Calculated properties

Formula, Space group, System, Theory, Remark, Result
β-Si3N4, -, "complex of a missing N atom and a Si-on-N antisite defect, first N site 3-coordinate by Si, mean 1.73 Å, second N site 3-coordinate by Si, mean 1.74 Å, spin-only moments 0 μB (charge 0) and 1 μB (charge -1), charge -1 in a higher-lying local minimum", HISS, one charge is never the lowest (negative U); such values missed their lab check, "Franck–Condon relaxation energy in charge state 0 after a vertical transition from charge state -1 0.80 eV; Huang–Rhys factor on the q = 0 potential energy surface, starting from the q = -1 structure 15; effective vibrational quantum ħΩ at charge 0 along the generalized coordinate Q between charge states 0 and -1 44 meV; Franck–Condon relaxation energy in charge state -1 after a vertical transition from charge state 0 0.78 eV; Huang–Rhys factor on the q = -1 potential energy surface, starting from the q = 0 structure 15; effective vibrational quantum ħΩ at charge -1 along the generalized coordinate Q between charge states 0 and -1 44 meV"
the gas-phase dissociation GaCl2(OMe) → GaCl(OMe) + Cl, -, -, PBE0-D3(BJ)//ωB97X-D3(BJ), not checked against measurements, bond dissociation energy at 0 K 4.13 eV
kotulskite (PdTe), P63/mmc, r2SCAN structure, LAK + Boltzmann transport with a constant relaxation time, the same calculation in r2SCAN missed its lab check on Hall coefficients for a constant mean free path; the mean Hall coefficient's sign depends on the scattering that is assumed, "ordinary Hall coefficient for B ∥ a and ω_cτ ≪ 1 at 295 K (R_H < 0 for electrons) 1.94 ×10⁻¹⁰ m³/C; low-field ordinary Hall coeff. (295 K, B ∥ c, n-type negative) -1.47 ×10⁻¹⁰ m³/C; direction-averaged ordinary low-field Hall coefficient R_H at 295 K (negative for electrons) 0.804 ×10⁻¹⁰ m³/C"
InGaZnO4 (R3m) doped with hydrogen to 7.7×10²⁰ atoms/cm³ (1.56% of the oxygen sites), -, "crystal with Ga and Zn in separate layers, periodic array of neutral dopants, site beside 1 Ga and 3 Zn, at the undoped r2SCAN lattice, no spin-orbit coupling", TASK on r2SCAN geometries, the same calculation in HSE06 missed its lab check, "calculated host band gap change from the same number of free electrons alone (jellium countercharge, no dopant atoms) -0.023 eV; blue shift of the absorption edge of the undoped host at the same electron concentration in jellium 0.906 eV; optical mass of the pristine host at the same free-electron density with compensating jellium 0.399 m_0; intraband plasma frequency of the pure host at equal electron doping with a homogeneous neutralizing background 1.63 eV"
Rh, "Fm-3m, no. 225", "isolated 1.1 nm thick (111) slab, slab of 5 atomic layers, ordered F adlayer (8 atoms/nm²) on the top surface, 300 K, transport along [1-21]", RPBE on rescaled r2SCAN geometries, not checked against measurements; for the clean film: functionals differ widely on its moments, fraction of the adsorbate-free film's ballistic conductance along the same lattice direction 0.819
amorphous InGaZnO4 (cooled at 270 K/ps), -, "In atom (bonded to 4 O; 2.84 Å from the defect) at an O vacancy holding two H (charge +2; as one H on metal and a hydroxyl; the missing O was bonded to 2 Ga and 1 Zn; nearest metals Ga at 1.8 Å, Zn at 1.9 Å, Ga at 2.4 Å, In at 2.8 Å and Zn at 3.6 Å)", LAK on r2SCAN geometries, "such values missed their lab check, which had only other elements; a learned potential made the glass; includes a lasting rearrangement of the glass", ¹¹⁵In NQCC (C_Q) 196 MHz
gaseous GaCl2(dmae), -, name: dichloro(2-dimethylaminoethoxo)gallium, ωB97X-D3(BJ), -, Ga–Cl distance (center to ligand) 2.159 Å; Ga-O internuclear distance 1.818 Å; Ga-N internuclear distance 2.065 Å; Cl–Ga–Cl valence angle 114 degrees; minimum bond angle θ(Cl–Ga–N) 106 degrees; ∠(Cl–Ga–N)_max 108 degrees
bimolecular gas-phase exchange MoO2I2 + SiH2Cl2 → MoO2ClI + SiH2ClI, -, -, r2SCAN-D4//ωB97X-D3(BJ), not checked against measurements, enthalpic barrier at 298 K from infinitely separated reactants along the singlet reaction path 107.3 kJ mol⁻¹
amorphous In-Ga-Zn oxide (In:Ga:Zn = 5:1:6), -, H on metal at an O vacancy holding one H (charge -1; with two electrons trapped on metals), r2SCAN, "such values missed their lab check, which had only other elements; a learned potential made the glass; most sites may ionize in a larger cell; some sites aren't minima in HSE06; some sites include a lasting rearrangement of the glass; most sites are probably less stable than at charge +1", "magnitude of the ²H NQCC C_Q, 12-site average 0.063 MHz; min. absolute ²H QCC (C_Q, 12 sites) 0.036 MHz; ²H C_Q magnitude (max. of 12 sites) 0.095 MHz; variability (1 SD) in the magnitude of the ²H QCC (C_Q) across 12 sites 0.018 MHz"
gas-phase reaction Rh(EtCp)(cod) → Rh(EtCp) + cod, -, "cod: 1,5-cyclooctadiene", r2SCAN+rVV10//PBE0-D3(BJ), not checked against measurements, reaction enthalpy at 298 K 395.5 kJ mol⁻¹
clean Mo(110) surface, -, "reaction MoCl5 → MoCl4* + Cl* at a full inhibitor layer of acetic acid (bound by AcOH → C2H3O* + O* + ½ H2; 3.9 per nm²), less one molecule per cell,, supercell area of 1.54 nm²", r2SCAN+rVV10, "not checked against measurements; the inhibitors move aside, over an unknown barrier", "reaction energy before product desorption, relative to the separated reactants -4.58 eV"
amorphous AlOF (a-AlOF), -, "reaction Al(acac)2* + F* + Sn(acac)2(g) → Al(acac)3* + SnF(acac)(g) at a top Al atom (originally bonded to 4 F and 2 O), reconstructed surface, 1.39 nm² cell", HSE06-D3(BJ)//r2SCAN+rVV10, not checked against measurements; a state may be metastable; crowded by its periodic images; one site of one small amorphous model, energy change on ligand uptake 1.28 eV